Computed values

We ran r²SCAN on TiCoIrPt (Pmmm) and found that its number of 5d electrons per platinum atom in filled states is 8.9 and its normalized first moment of the occupied Pt 5d projected density of states about E_F is -4.25 eV.
When Ta₂Nb₂Rh (I4/mmm) is calculated with r²SCAN, the number of 5d electrons per tantalum atom in filled states is 3.8, the normalized first moment of the occupied Ta 5d projected density of states about E_F is -2.52 eV, the number of 4d electrons per niobium atom in filled states is 4.3, the normalized first moment of the occupied Nb 4d projected density of states about E_F is -1.93 eV, the number of 4d electrons per rhodium atom in filled states is 8.2 and the normalized first moment of the occupied Rh 4d projected density of states about E_F is -3.52 eV.